First-principles data

At the r2SCAN level, an O atom (bonded to 1 In, 2 Ga and 1 Zn; 2.49 Å from the defect) at an O vacancy holding one H (charge -1; as H on metal; the missing O was bonded to 2 Ga and 1 Zn; nearest metals In at 2.0 Å, In at 2.1 Å, In at 2.4 Å, Ga at 2.8 Å and Ga at 3.5 Å) in InGaZnO4 with an amorphous structure (remark: not checked against measurements; a learned potential made the glass; it may ionize in a larger cell; metals trap two of the electrons, and in HSE06 such forms are almost never as stable as charge +1; without the cell's charged background, about 0.2 eV higher per unit of positive charge; with the core hole its sign may differ) shows an initial-state chemical shift of the O 1s binding energy from its mean in the defect-free film of -0.25 eV and an initial-state ΔBE(O 1s) vs. the same atom without the defect of -0.58 eV.